First-principles data

compound; space group; system; functional; result
In4AsP3; P-43m; interstitial Li; the study of a defect (r2SCAN+rVV10, against HSE06's band edges); "formation energy of the defect with the Fermi level at mid-gap, under growth conditions that favour it -0.05 eV; interstitial formation energy at mid-gap (elemental reference) -0.98 eV"
cinnabar-type HgSe; P3221; arsenic incorporated on the selenium sublattice (AsSe); the study of a defect (r2SCAN+rVV10, against HSE06's band edges); formation energy of the defect with the Fermi level at mid-gap, under growth conditions that favour it 0.57 eV
Ge2As2Se5; P-3m1; nitrogen in an interstitial position (N_{i}); the study of a defect (r2SCAN+rVV10, against HSE06's band edges); "formation energy of the defect with the Fermi level at mid-gap, under growth conditions that favour it 1.64 eV; interstitial formation energy at mid-gap (elemental reference) 0.61 eV"
Cd2Mg2TeSe3; C2; copper incorporated on the cadmium sublattice (CuCd); the study of a defect (r2SCAN+rVV10, against HSE06's band edges); "formation energy of the defect with the Fermi level at mid-gap, under growth conditions that favour it 0.79 eV; formation energy of the defect on its preferred site (Fermi level at midgap, most favourable chemical potentials) 0.79 eV"